DFT-PBEsol predicts that the (110) facet of manganese iridium germanide Mn2IrGe (F-43m) (6.2 Å thin film) has a DOS near EF (about ±0.2 eV) of 1.048 states/eV per atom, a DOS spin polarization near EF of -21.46 % and a largest atomic spin magnetic moment of 3.444 Bohr magnetons.
PBEsol+D3(BJ) gives the (100) surface of beta-Ga2O3 (C2/m) (6.0 Å film) (remark: doubtful: it includes the strain energy of another functional's geometry) a surface energy per unit area of 1.0 J/m2.
RPBE predicts that tungsten substituting for hafnium in rock salt HfC (doped with 25% tungsten) has a DOS near EF (about ±0.4 eV) of 0.277 states/eV per atom.
PBE+D3(BJ) predicts that the (010) facet of indium gallium antimonide InGa2Sb3 (Imm2) (6.7 Å thin film) (remark: doubtful: it includes the strain energy of another functional's geometry) has a surface energy per unit area of 0.6 J/m2.
PET-MAD-S 1.6 (machine-learned potential) gives Ti3CN2 (P-3m1) an elastic stiffness c44 of 189.2 GPa.
rev-vdW-DF2 predicts that a 2D sheet of 1T-TaS2 (P-3m1) (number of layers: 4) has a cleaving energy of 0.4 J/m2.
PBE0 predicts that the yttrium aluminum indium nitride Y2Al3InN6 (C2/m) has a computed bandgap of 3.2 eV.
MACE-MPA-0 (machine-learned potential) gives Ge6Si (C2/m) a ΔEf of 0.0 eV atom⁻¹.
DFT-PBE gives Nowotny–Juza ZnLiAs a cell volume per atom of 18 Å³/atom.
HSE06@PBE predicts that a (10-10) film of MgO (about 14 Å thick, with Cd for the outermost Mg) has an EA of 3.7 eV.
DFT-PBEsol predicts that tungsten substituting for tantalum in tantalum niobium nitride TaNb2N3 (P-6m2) (on 1 of 4 sublattice sites) has a DOS near EF (about ±0.4 eV) of 0.097 states/eV per atom.
DFT (LDA) gives a neutral copper vacancy (8-fold site) in Ca-Cu compound CaCu5 (P6/mmm) (36-atom supercell) a DOS near EF (about ±0.4 eV) of 0.402 states/eV per atom.
WC gives the (010) surface of FeNiB2 (P21/m) (9.0 Å film) an electron work function of 5.3 eV.
PBEsol+D3(BJ) predicts that Ga2TeSe (P3m1) has a cell volume per atom of 26 Å³/atom.
DFT-PBEsol predicts that the (010) facet of lithium gold sulfide Li3AuS2 (Ibam) (11.2 Å thin film) has an average nearest-neighbor distance of 2.382 Å, a geometric slab thickness excluding atomic radii of 9.938 Å and a closest atom–atom distance of 2.324 Å.
PBEsol+D3 gives Bi3SbS2TeSe3 (Cm) a computed minimum direct energy gap of 0.378 eV.